First-principles data

crystal & case & theory & remark & result \\
\hline
bare β-Si3N4(0001) & As atom (bonded to 3 H, and to Si of the surface) of intact adsorbed AsH3, coverage 0.67 per nm² & r2SCAN+rVV10 & the surface is metastable, as it has a lower form; at best metastable, as a reacted form is lower & shortest bond length As-H 1.48 Å; longest bond length As-H 1.51 Å; bond length As-Si (to the surface) 2.43 Å; height above the adsorbate-free surface's top heavy atom 1.6 Å \\
non-crystalline In–Ga–Zn oxide with [In]:[Ga]:[Zn] = 2:1:2 & Ga atom (bonded to 4 O; 3.65 Å from the defect) at interstitial H (charge -1; as H on metal; nearest metals Ga at 1.7 Å, In at 1.8 Å, Zn at 3.0 Å, In at 3.0 Å and Zn at 3.1 Å) & r2SCAN meta-GGA & such values missed their lab check; a learned potential made the glass; usually not the lowest form at this charge; includes a lasting rearrangement of the glass & quadrupole coupling C_Q of ⁷¹Ga -4.7 MHz; field-gradient asymmetry η 0.62 \\